Simulation summary

Task: estimate the RPBE-D3//r2SCAN+rVV10 result for CF2 on chlorinated monoclinic HfO2(-111) with 2.3 singly coordinated (terminal) and 6.9 bridging Cl per nm² (molecular adsorption, coverage 0.76 nm⁻²) (remark: not checked against measurements; at best metastable, as a reacted form is lower in r2SCAN+rVV10).
Answer: energy of adsorption, negative when adsorption is favorable -0.04 eV

Task: estimate the HSE06-D3//r2SCAN+rVV10 result for aniline adsorbed on amorphous SiO2 with 4.1 F per nm² (molecular adsorption, coverage 0.69 nm⁻²) (remark: not checked against measurements; one small patch, and a learned potential made the glass; the surface is metastable, as it has a lower form).
Answer: energy of adsorption, negative when adsorption is favorable -0.78 eV

Q: What does HSE06-D3//r2SCAN+rVV10 give for SiMe3(NEt2) adsorbed on Si(100)-(2×1), with one OH and one H on each dimer, and every OH on the same side of the row (coverage 0.85 per nm², intact) (remark: not checked against measurements)?
A: The energy of adsorption, negative when adsorption is favorable is -0.87 eV.

Q: What does rev-vdW-DF2 give for H adatom on clean NiAl(110) (adsorbate surface density 1.08 × 10¹⁸ m⁻²) (remark: the same calculation in r2SCAN+rVV10 missed its lab check)?
A: The energy of adsorption, negative when adsorption is favorable is -2.73 eV and the binding energy relative to ½ H2 (negative = more stable than ½ H2) is -0.30 eV.

Q: What does rev-vdW-DF2//r2SCAN+rVV10 give for C2H6/fluorinated w-ZnO(10-10) (11.9 F nm⁻²) (molecular adsorption, coverage 0.75 nm⁻²) (remark: not checked against measurements; the surface is metastable, as it has a lower form)?
A: The energy of adsorption, negative when adsorption is favorable is -0.21 eV.

Task: estimate the r2SCAN+rVV10 result for SiH2Cl2 adsorbed on Si0.5Ge0.5(100), with OH on each dimer's Si and H on its Ge, on alternate sides of the row (coverage 0.82 per nm², intact) (remark: not checked against measurements; one random arrangement of the alloy).
Answer: energy of adsorption, negative when adsorption is favorable -0.51 eV

Q: What does rev-vdW-DF2 give for SiPh(OMe)3 adsorbed on Mo(110), with half a layer of O in threefold hollows (2×1) (molecular adsorption, coverage 0.55 nm⁻²) (remark: not checked against measurements)?
A: The energy of adsorption, negative when adsorption is favorable is -1.42 eV.

Q: What does rev-vdW-DF2//r2SCAN+rVV10 give for ZnEt2 adsorbed on bare GaAs(110) (molecular adsorption, coverage 0.74 nm⁻²) (remark: the same calculation in r2SCAN+rVV10 missed its lab check; at best metastable, as a reacted form is lower in r2SCAN+rVV10)?
A: The energy of adsorption, negative when adsorption is favorable is -0.71 eV.

Task: estimate the r2SCAN+rVV10 result for O2 on 4H-polytype SiC(0001) whose top Si atoms each carry one H (molecular adsorption, coverage 1.02 nm⁻²) (remark: not checked against measurements; at best metastable, as a reacted form is lower in r2SCAN+rVV10).
Answer: energy of adsorption, negative when adsorption is favorable -0.08 eV

Task: estimate the ωB97M-V//r2SCAN+rVV10 result for Co(CO)3(NO) adsorbed on β-Si3N4(0001) with 6.0 NH2 and 6.0 NH per nm² (coverage 0.67 per nm², intact) (remark: not checked against measurements).
Answer: energy of adsorption, negative when adsorption is favorable -0.43 eV

Task: estimate the rev-vdW-DF2 result for cyclo[CH(CH2CH3)CH2CH2CH2CH2] on Ni-terminated δ-Ni2Si(100) (axes b < a < c) (remark: this method missed its lab check).
Answer: Ead (negative = bound) -0.89 eV and formation energy relative to CH4(g) and H2(g) 3.74 eV

Task: estimate the optB88-vdW//rev-vdW-DF2 result for CuCl adsorbed on the CH3-precovered Al-terminated θ-CuAl2(001) surface (4.1 CH3/nm²) (simulation cell of 1.46 nm² in the surface plane) (remark: the same calculation in rev-vdW-DF2 missed its lab check on clean surfaces; the surface itself rearranges; an adsorbed state may be short-lived; it may split as it lands).
Answer: Ead (negative = bound) -3.26 eV and adsorption energy difference from the bare surface (positive if weaker) 0.08 eV

Task: estimate the RPBE//rev-vdW-DF2 result for SiI3CH3 on Si-terminated tetragonal MoSi2(112) (remark: the same calculation in rev-vdW-DF2 missed its lab check).
Answer: Ead (negative = bound) 0.30 eV and E_form using CH4, SiH4, HI and H2 gases as references -1.28 eV

Q: What does rev-vdW-DF2//r2SCAN+rVV10 give for acetylacetone (enol) adsorbed on a free sheet of graphene (molecular adsorption, coverage 0.77 nm⁻²)?
A: The energy of adsorption, negative when adsorption is favorable is -0.52 eV.

Q: What does rev-vdW-DF2 give for CH3CCH adsorbed on Ni(111) (remark: this method missed its lab check)?
A: The Ead (negative = bound) is -2.71 eV and the formation energy relative to CH4(g) and H2(g) is 2.12 eV.

Task: estimate the RPBE-D3//r2SCAN+rVV10 result for N2H4 adsorbed on a bare Cu2O(111) slab (molecular adsorption, coverage 0.81 nm⁻²).
Answer: energy of adsorption, negative when adsorption is favorable -1.80 eV

Task: estimate the RPBE//rev-vdW-DF2 result for HCOOH on Rh(111) with 6.0 preadsorbed Cl atoms per nm² (simulation cell of 1.01 nm² in the surface plane) (remark: the same calculation in rev-vdW-DF2 missed its lab check on clean surfaces).
Answer: Ead (negative = bound) 0.12 eV

Task: estimate the r2SCAN+rVV10 result for adsorbed WF6 on a fluorinated α-Al2O3 (0001) surface carrying 15.3 bridging F atoms per nm² (molecular adsorption, coverage 0.73 nm⁻²) (remark: not checked against measurements).
Answer: energy of adsorption, negative when adsorption is favorable -0.28 eV

Q: What does RPBE-D3//r2SCAN+rVV10 give for HNMe2 adsorbed on hydroxylated rutile SnO2(110), with 4.7 terminal OH and 4.7 bridging OH per nm² (coverage 0.78 per nm², intact) (remark: not checked against measurements; depends on the slab's thickness)?
A: The energy of adsorption, negative when adsorption is favorable is -0.67 eV.

Q: What does HSE06-D3//r2SCAN+rVV10 give for AlCl3 adsorbed on fluorinated anatase TiO2(001), with 4.7 terminal F per nm² (molecular adsorption, coverage 0.78 nm⁻²) (remark: not checked against measurements; the real surface's reconstruction is left out; counts from the monomer, though the vapour can be largely dimers)?
A: The energy of adsorption, negative when adsorption is favorable is -1.62 eV.

Q: What does rev-vdW-DF2 give for Ru(tmm)(CO)3 adsorbed on Ru(10-11) (tmm: trimethylenemethane) (remark: this method missed its lab check)?
A: The Ead (negative = bound) is -4.30 eV and the energy of formation from Ru(s), CH4(g), H2O(g) and H2(g) is 5.97 eV.

Q: What does rev-vdW-DF2 give for atomic fluorine adsorbed on iridium (211) with CO preadsorbed at 7.3 per nm² (simulation cell of 1.09 nm² in the surface plane) (remark: this method missed its lab check on clean surfaces; the layer rearranges into a lower form than its reference)?
A: The Ead (negative = bound) is -3.84 eV and the adsorption energy difference from the bare surface (positive if weaker) is 0.42 eV.

Task: estimate the optB88-vdW//rev-vdW-DF2 result for Al(CH3)3 adsorbed on Al-terminated RuAl(100) precovered with 2.5 acac per nm² (1.61 nm² cell, acac: acetylacetonate) (remark: the same calculation in rev-vdW-DF2 missed its lab check on clean surfaces).
Answer: Ead (negative = bound) -1.71 eV

Task: estimate the rev-vdW-DF2 result for AlHMe2 adsorbed on TiN(111), with a full layer of NH in the places of the next N (coverage 1.08 per nm², intact) (remark: not checked against measurements; an idealized termination; counts from the monomer, though the vapour can be largely dimers; at best metastable, as a reacted form is lower in r2SCAN+rVV10).
Answer: energy of adsorption, negative when adsorption is favorable -1.00 eV

Q: What does rev-vdW-DF2//r2SCAN+rVV10 give for BF3 on AlN(0001) terminated by a 3:1 mix of NH2 and NH3 on the top Al atoms (molecular adsorption, coverage 1.00 nm⁻²) (remark: not checked against measurements; the slab has an unscreened polarization field)?
A: The energy of adsorption, negative when adsorption is favorable is -1.00 eV.

Q: What does r2SCAN+rVV10 give for CO adsorbed on a freestanding MoS2 monolayer with one S vacancy per 16 top-layer S sites (molecular adsorption, coverage 0.72 nm⁻²) (remark: not checked against measurements; not fully relaxed)?
A: The energy of adsorption, negative when adsorption is favorable is -1.18 eV.

Task: estimate the rev-vdW-DF2 result for trifluoroacetylacetone (enol) adsorbed on bare NiSi(010), in the setting Pnma, whose b is the shortest axis (molecular adsorption, coverage 0.89 nm⁻²) (remark: not checked against measurements; may include a relaxation of the slab itself; the thin slab distorts; the surface is metastable, as it has a lower form).
Answer: energy of adsorption, negative when adsorption is favorable -2.44 eV

Task: estimate the rev-vdW-DF2 result for O2 on (1×1)-H/Co(0001), H at fcc sites (molecular adsorption, coverage 1.19 nm⁻²) (remark: not checked against measurements; at best metastable, as a reacted form is lower in r2SCAN+rVV10).
Answer: energy of adsorption, negative when adsorption is favorable -0.11 eV

Q: What does r2SCAN+rVV10 give for atomic H adsorbed on fluorinated monoclinic ZrO2(001), with 7.5 bridging F per nm² (adsorbate surface density 0.93 × 10¹⁸ m⁻²) (remark: not checked against measurements)?
A: The energy of adsorption, negative when adsorption is favorable is -1.14 eV and the binding energy relative to ½ H2 (negative = more stable than ½ H2) is 1.19 eV.

Q: What does ωB97M-V//r2SCAN+rVV10 give for H2S over fluorinated c-In2O3(111) (bixbyite, 10.1 F per nm²) (molecular adsorption, coverage 0.56 nm⁻²) (remark: not checked against measurements; one of several forms of this termination; a bond of the surface opens)?
A: The energy of adsorption, negative when adsorption is favorable is -1.10 eV.

Q: What does rev-vdW-DF2 give for MoF6 on a distorted clean cubic TaN(100) surface (molecular adsorption, coverage 0.65 nm⁻²) (remark: the same calculation in r2SCAN+rVV10 missed its lab check; the thin slab distorts; the surface is metastable, as it has a lower form; at best metastable, as a reacted form is lower in r2SCAN+rVV10)?
A: The energy of adsorption, negative when adsorption is favorable is -4.96 eV.

Q: What does RPBE//rev-vdW-DF2 give for the HCN adsorbate on Cu(111) (remark: the same calculation in rev-vdW-DF2 missed its lab check)?
A: The Ead (negative = bound) is 0.10 eV and the formation energy relative to CH4(g), NH3(g) and H2(g) is 3.30 eV.